First-principles data

Q: What does DFT (r2SCAN) give for Ca4C3S in P-1?
A: The average volume per atom is 20.1 Å³ per atom.